Within DFT (r2SCAN), hexagonal TiSe (space group P-6m2) is found to have a Ti-3d N(EF) per eV per Ti atom of 0.33 and a Se-4p N(EF) per eV per Se atom of 0.003.
tetragonal BaYAg₂ (space group P4/mmm) was studied in DFT (r2SCAN), where its σ_abs/V for a small spherical nanoparticle in water at λ = 400–700 nm equals 23 μm²/μm³ and its σ_abs/V for a small spherical nanoparticle in water at λ = 700–1350 nm equals 14 μm²/μm³.